| crystal | space group | system | experiment | functional | remark | calculated band gap [eV] |
|---|---|---|---|---|---|---|
| (100)-oriented MoIr5 surface | #12 | 12.2 Å thick layer | - | HSE06 | - | 0.00 |
| (100)-oriented Zr2Pt2Ga surface | #15 | 4.4 Å thick layer | - | LDA | - | 0.00 |
| (110)-oriented Co2PtNi2Al5 surface | #123 | 4.0 Å thick layer | - | HSE06 | - | 0.00 |
| (110)-oriented FeCoGaSi surface | #216 | 3.9 Å thick layer | - | PBEsol+DMFT | - | 0.00 |
| (11-20)-oriented molybdenum hemicarbide surface | #166 | 5.9 Å thick layer | bulk MoC0.5 (alloy, β, hexagonal, P63/mmc): band gap = 0 eV (a metal, no gap) | LDA | - | 0.00 |
| (10-10)-oriented LaPt2Ga surface | #194 | 15.2 Å thick layer | - | HSE06 | - | 0.00 |
| Ti2Nb | - | slab model of the (001) surface, thickness of about 13 Å, with substitution of the outermost Ti by Ta | - | HSE06 | - | 0.00 |
| (100)-oriented CaBi2F8 surface | #139 | 8.4 Å thick layer | - | PBEsol | - | 4.22 |
| (010)-oriented Sc6Ge2PTe3 surface | #12 | 5.9 Å thick layer | - | HSE06 | - | 0.00 |
| Sc5MnCu4 | P4/mmm | - | - | HISS | - | 0.00 |
| (10-11)-oriented tricalcium dinitride surface | #164 | 8.9 Å thick layer | bulk Ca3N2 (α, anti-bixbyite, Ia-3): band gap = 1.55 eV | PBEsol | - | 0.92 |
| Ta2W3Mo2 | - | slab model of the (10-11) surface, thickness: approx. 11 Å, indexing: ordered cell, substitution: Al for outermost Ta | - | PBEsol | - | 0.00 |
| Zr3NbTe8 | #166 | two-dimensional (2D) nanosheet, 2L | - | HSE06+D3(BJ) | - | 0.00 |
| ordered AuCu2Mg0.5Zn0.5 | #21 | - | - | HSE06 | - | 0.00 |
| Al2GeTe | I-42d | (110) surface, 10.5 Å film | - | HSE06 | - | 0.94 |
| (10-10)-oriented La3Pd2CuIn3 surface | #189 | 13.2 Å thick layer | - | HSE06 | - | 0.00 |
| IrAsTe | P21/c | (001) surface, 9.3 Å film | - | LAK | - | 0.31 |
| NbWMo2 | F-43m | (110) surface, 9.0 Å film | - | MS-PBEl | - | 0.00 |
| Sr2MgSb2 | #36 | - | - | DD-PBE0 | - | 1.21 |
| (0001)-oriented Mg4PdAu2 surface | #166 | 14.6 Å thick layer | - | HSE06 | - | 0.00 |
| (100)-oriented Sr2Pt4Si3 surface | #119 | 8.3 Å thick layer | - | r²SCAN+D3(BJ)-ATM | - | 0.00 |
| (11-20)-oriented BaSrPt surface | #156 | 11.0 Å thick layer | - | HSE03 | - | 0.00 |
| Cs2AgAuCl4F2 | #69 | - | - | r²SCAN | doubtful: two programs disagree under PBEsol | 0.85 |
| D024 ZrPt3 | - | - | - | PBEsol | - | 0.00 |
| (100)-oriented Li2BaGeO4 surface | #121 | 8.1 Å thick layer | - | GW (G0W0 from r²SCAN) | - | 5.49 |
| CaAu4Cd2 | I4/mmm | (100) surface, 7.1 Å film | - | HSE06 | - | 0.00 |
| (001)-oriented Ba4AgGe surface | #15 | 9.2 Å thick layer | - | PBEsol | - | 0.00 |
| (110)-oriented α-dicobalt silicide surface | - | 4.4 Å thick layer | bulk Co2Si (Pnma): band gap = 0 eV (metallic, no gap) | HSE06 | - | 0.00 |
| CdSiSb2 | I-42d | (110) surface, 9.0 Å film | - | HISS | - | 0.93 |
| MoNiP | Pnma | - | MoNiP (Fe2P type, P-62m): band gap = 0 eV (a metal, no gap) | r²SCAN | - | 0.00 |
| Ce2Ru2Al | #64 | - | - | HSE06 | - | 0.00 |
| (110)-oriented Pt3Ag2 surface | #139 | 5.9 Å thick layer | - | HISS | - | 0.00 |